Q: What does r²SCAN give for the phosphorus-vacancy pair (P$_{\mathrm{N}}$–V$_{\mathrm{N}}$) in α-GaN (charge state -1) (remark: such values missed their lab check, which had only other elements)?
A: The initial-state ΔBE(Ga 2p) vs. defect-free crystal (single atom at r = 1.4 Å from defect center) is -0.36 eV, the Ga 2p core-electron binding energy shift ΔCEBE referenced to defect-free bulk (initial-state model, mean of 2 atoms at a distance of 2.3 Å from the defect centre) is -0.41 eV, the initial-state ΔBE(Ga 2p) vs. defect-free crystal (single atom at r = 2.4 Å from defect center) is -0.31 eV, the initial-state ΔBE(Ga 2p) vs. defect-free crystal (single atom at r = 3.1 Å from defect center) is -0.35 eV, the Ga 2p core-electron binding energy shift ΔCEBE referenced to defect-free bulk (initial-state model, mean of 2 atoms at a distance of 3.3 Å from the defect centre) is -0.17 eV and the initial-state ΔBE(Ga 2p) vs. defect-free crystal (single atom at r = 5.9 Å from defect center) is -0.41 eV.

Task: estimate the r²SCAN result for the carbon-nitrogen pair (C$_{\mathrm{O}}$–N$_{\mathrm{O}}$) in β-Ga$_{2}$O$_{3}$ (defect charge -1, O site with CN = 3, host d(O–Ga) = 1.84–1.94 Å) (remark: such values missed their lab check, which had only other elements).
Answer: Ga 2p BE(defective) − BE(pristine), initial state only, 2-atom mean for the lower-valued of 2 kinds of site at 2.3 Å from the defect centre -0.74 eV, average initial-state Ga 2p core-level shift (CLS, binding-energy scale) from pristine bulk for 2 atoms in the shell 2.3 Å from the defect center, higher in value of the shell's 2 environments -0.41 eV, Ga 2p binding energy shift from the defect-free crystal in the initial-state approximation, for one atom 2.4 Å from the defect centre (lower value of 2 site types at this distance) -0.59 eV and initial-state Ga 2p core-level shift (CLS, binding-energy scale) from pristine bulk for one atom in the shell 2.4 Å from the defect center, higher in value of the shell's 2 site classes -0.31 eV

Task: estimate the r²SCAN result for a sodium-for-gallium substitution in ZB GaAs (charge state -2) (remark: such values missed their lab check, which had only other elements; one k-point can split like atoms by about 0.3 eV).
Answer: Ga 2p core-electron binding energy shift ΔCEBE referenced to defect-free bulk (initial-state model, mean of 11 atoms at a distance of 4.0 Å from the defect centre) -0.58 eV

Task: estimate the r²SCAN result for the nitrogen-vacancy pair (N$_{\mathrm{O}}$–V$_{\mathrm{O}}$) in ZnGaInO$_{4}$ [P2/m] (net charge +1, row-wise ordering of Ga and Zn, O lattice site surrounded by 2 Ga (d = 1.88–2.15 Å) and 2 Zn (d = 1.97 Å)) (remark: such values missed their lab check, which had only other elements).
Answer: Ga 2p binding energy shift from the defect-free crystal in the initial-state approximation, for one atom 1.7 Å from the defect centre (lower value of 2 site types at this distance) 0.40 eV, initial-state Ga 2p core-level shift (CLS, binding-energy scale) from pristine bulk for one atom in the shell 1.7 Å from the defect center, higher in value of the shell's 2 site classes 0.61 eV, Zn 2p core-electron binding energy shift ΔCEBE referenced to defect-free bulk (initial-state model, mean of 2 atoms at a distance of 2.9 Å from the defect centre) 0.34 eV and Zn 2p core-electron binding energy shift ΔCEBE referenced to defect-free bulk (initial-state model, mean of 2 atoms at a distance of 3.0 Å from the defect centre) 1.33 eV

Q: What does r²SCAN give for an arsenic–gallium divacancy (V$_{\mathrm{As}}$–V$_{\mathrm{Ga}}$) in CuAu-I ordered In$_{0.5}$Ga$_{0.5}$As [P$\bar{4}$m2] (net charge -2 e, In/Ga ordering on alternate (001) planes, unlike the near-random real alloy) (remark: such values missed their lab check, which had only other elements; one k-point can split like atoms by about 0.3 eV)?
A: The initial-state ΔBE(Ga 2p) vs. defect-free crystal (single atom at r = 5.2 Å from defect center) is -0.66 eV.

Q: What does r²SCAN give for an oxygen-for-phosphorus substitution in 3C-GaP (charge state +1) (remark: such values missed their lab check, which had only other elements)?
A: The Ga 2p core-electron binding energy shift ΔCEBE referenced to defect-free bulk (initial-state model, mean of 3 atoms at a distance of 2.0 Å from the defect centre) is 0.89 eV, the initial-state ΔBE(Ga 2p) vs. defect-free crystal (single atom at r = 3.1 Å from defect center) is 1.10 eV, the P 2p core-electron binding energy shift ΔCEBE referenced to defect-free bulk (initial-state model, mean of 3 atoms at a distance of 3.5 Å from the defect centre) is 0.21 eV, the P 2p core-electron binding energy shift ΔCEBE referenced to defect-free bulk (initial-state model, mean of 6 atoms at a distance of 3.8 Å from the defect centre) is 0.32 eV and the P 2p core-electron binding energy shift ΔCEBE referenced to defect-free bulk (initial-state model, mean of 3 atoms at a distance of 4.2 Å from the defect centre) is 0.46 eV.